Q: What does LAK ΔSCF on r2SCAN geometries give for an O atom (of a hydroxyl; neighbours Zn at 2.01 Å (which has 5 O), Zn at 2.15 Å (5 O), In at 2.19 Å (6 O); H at 0.965 Å; 0.96 Å from the defect) at interstitial H (charge -1; as a hydroxyl; nearest metals Zn at 2.4 Å, In at 2.5 Å, Zn at 2.8 Å, Zn at 2.8 Å and Zn at 2.9 Å) in amorphous In-Zn oxide (In:Zn = 2:1) (remark: a learned potential made the glass; it may ionize in a larger cell; metals trap two of the electrons, and in HSE06 such forms are almost never as stable as charge +1; includes a lasting rearrangement of the glass; without the cell's charged background, about 0.2 eV higher per unit of positive charge)?
A: The oxygen 1s core-level binding energy minus its mean value in the film without defects is 1.47 eV.

Q: What does BEEF-vdW on rev-vdW-DF2 geometries give for an ordered monolayer of the thiol C10H5F17S (R-SH → RS* + ½ H2, R = 1H,1H,2H,2H-perfluorodecyl) on adsorbate-free Al(111) surface (2.9 molecules per nm², 1 per cell) (remark: this kind of calculation missed its lab check; such changes were mostly too negative; a thicker slab binds a little more weakly)?
A: The work function difference (coated minus uncoated) is 0.31 eV.

Q: What does optB86b-vdW on r2SCAN geometries give for W on Ta's site in TaN (P-62m) (the lowest of the inequivalent sites, rich limits set by the pure elements or spontaneous vacancies, ignoring other compounds) (remark: not checked against measurements; may not be converged with the cell's size)?
A: The dissolution energy of W from bulk W (Ta-rich) is 1.83 eV and the dissolution energy of W from bulk W (N-rich) is -0.85 eV.

Q: What does r2SCAN+rVV10 give for the reaction O-SiH(NMe2)2* + glycol → O-SiH(NMe2)(OCH2CH2OH)* + HNMe2 (co-reactant's ligand exchange; following O-H* + SiH(NMe2)3 → O-SiH(NMe2)2* + HNMe2; the grafted Si is bonded to one O of the surface) on SiO2(101) (α-cristobalite, 4.9 single silanols/nm²) (1.63 nm² cell)?
A: The ΔZPE (adsorbed reactants → transition state) is -0.01 eV, the ΔE_ZPE of the TS, referenced to infinitely separated reactants is -0.02 eV, the zero-point energy correction to the adsorption energy before reaction is -0.01 eV and the ΔE_ZPE of reaction, separated products minus separated reactants is 0.02 eV.

Task: estimate the HSE06 on r2SCAN geometries result for TiO2 (I41/amd) (anatase structure, in tension along [110], other stresses relaxed) (remark: past the first instability in r2SCAN; on a coarse k-mesh that may miss the band edges).
Answer: band gap at the r2SCAN maximum stress 2.16 eV

Task: estimate the HSE06 ΔSCF on r2SCAN geometries result for an O atom (neighbours Ga at 1.81 Å (which has 4 O), Ga at 1.82 Å (4 O); 3.42 Å from the defect) at an O vacancy with one H 2.1 Å away (charge -1; as H on metal; the missing O was bonded to 1 In, 1 Ga and 1 Zn; the metals nearest to the vacant site are Zn at 1.5 Å, Ga at 1.6 Å, In at 2.4 Å, Ga at 3.1 Å and Zn at 3.3 Å) in a-InGaZnO (In:Ga:Zn = 1:3:2) (remark: not checked against measurements; a learned potential made the glass; the structure isn't a minimum in HSE06; metals trap two of the electrons, and in HSE06 such forms are almost never as stable as charge +1; without the cell's charged background, about 0.2 eV higher per unit of positive charge).
Answer: oxygen 1s core-level binding energy minus its mean value in the film without defects -0.68 eV

Q: What does DFT-LDA give for B3-type AlN with cation-site occupancies of 12.5% Li and 12.5% P (stress-free, one quasi-random Al36Li6P6N48 cell) (remark: not checked against measurements)?
A: The relative energy with respect to the wurtzite phase is -88.1 meV per formula unit.

Q: What does G0W0@ωB97X-D3(BJ)//ωB97X-D3(BJ) give for gaseous GeCl3(OSiH3) (name: trichloro(siloxy)germane)?
A: The binding energy of occupied level 1, counted from the highest, with levels of like energy grouped is 12.0 eV, the binding energy of occupied level 2, counted from the highest, with levels of like energy grouped is 12.3 eV, the binding energy of occupied level 3, counted from the highest, with levels of like energy grouped is 12.3 eV, the binding energy of occupied level 4, counted from the highest, with levels of like energy grouped is 12.9 eV, the binding energy of occupied level 5, counted from the highest, with levels of like energy grouped is 13.9 eV and the binding energy of occupied level 6, counted from the highest, with levels of like energy grouped is 15.2 eV.

Task: estimate the HSE06 + one-dimensional multiphonon theory result for a vacancy of O next to a vacancy of O in monoclinic HfO2 (P21/c) (on the O site with 4 Hf neighbours at a mean 2.20 Å and the O site with 4 Hf neighbours at a mean 2.20 Å, net spin 0 μB at charge 0 and 1 μB at charge -1, in a metastable form at charge 0) (remark: other routes probably dominate; such values missed their lab check badly, and real capture can be far faster).
Answer: electron-capture cross section of the 0 charge state at 300 K, direct multiphonon process 3.9e-18 cm², electron-capture cross section of the 0 charge state at 150 K, direct multiphonon process 5.3e-18 cm², electron-capture cross section of the 0 charge state at 450 K, direct multiphonon process 3.1e-18 cm², nonradiative electron capture coefficient at 300 K, direct multiphonon emission, for a center initially in charge state 0 3.6e-11 cm³/s and local Arrhenius activation energy of the electron-capture cross-section σn at about 300 K, trap charge 0 before capture -0.01 eV

Q: What does r²SCAN give for a single interstitial Nb atom in a-InGaZnO4 (Fermi level at mid-gap) (remark: not checked against measurements; a learned potential made the glass; the cell was lower at charge +4, which isn't counted)?
A: The thermodynamically stable charge state is 5 e.

Task: estimate the HSE result for Al on Ga's site next to Be on Ga's site in β-Ga2O3 (C2/m) (charge +1, spin 1, on the Ga site with 4 O at a mean 1.84 Å and the Ga site with 6 O at a mean 2.00 Å, about C1 symmetry, nucleus: O with 1 Be at 1.80 Å and 2 Ga at 2.16 to 2.18 Å, with the most spin).
Answer: smallest-magnitude principal value of the ¹⁷O hyperfine tensor 35.5 MHz, intermediate-magnitude principal value of the ¹⁷O hyperfine tensor 40.3 MHz, ¹⁷O A-tensor eigenvalue of largest magnitude -160 MHz and core-polarization contribution to the ¹⁷O isotropic hyperfine coupling constant 58.5 MHz

Q: What does HISS give for Sn substituting for Ga, with F added, near the a-HfO2/a-InGaZnO4 interface (1.1 Å into the amorphous InGaZnO4 from interface 1) (remark: one site in one model; a metastable level in HSE06; the passivant doesn't stay bonded at the defect; includes a wider rearrangement of the stack; involves a charge at which the stack's own anions bond to each other; the same calculation in HSE06 missed its lab check)?
A: The thermodynamic transition level ε(+2/+1) relative to the valence band maximum of amorphous InGaZnO4 is 2.35 eV.